First-principles data

| Formula | Space group | Case | Functional | Theoretical band gap [eV] | expt. |
|---|---|---|---|---|---|
| YInSc₂N₄ | R3̄m, No. 166 | - | HSE06 | 1.72 | - |
| AlN | P42/mnm | at 6 GPa | DD-RSH-CAM | 6.26 | AlN (wurtzite, P63mc) at ambient pressure: band gap 6.2 eV (298 K) |